[HSE06-D3(BJ)//r2SCAN+rVV10] hydroxylated β-Ga2O3(010), with 5.8 terminal OH and 5.8 bridging OH per nm², reaction O-GaMe2* + N2O → O-GaMe(OMe)* + N2 (oxidant's insertion; following O-H* + GaMe3 → O-GaMe2* + CH4; the grafted Ga is bonded to one O and one OH of the surface), 1.37 nm² cell (remark: not checked against measurements): barrier height referenced to the adsorbed state = 2.43 eV, transition state energy with respect to the isolated reactants = 2.13 eV, activation energy of the reverse reaction starting from the adsorbed products = 5.19 eV, energetic span δE, max(Ej − Ei) with state j after state i, desorption included = 2.43 eV
[ωB97M-V//ωB97X-D3(BJ)] gas-phase dissociation ZnCl(OEt)⁺ → Zn(OEt) + Cl⁺ (remark: not checked against measurements): E_diss at 0 K = 8.01 eV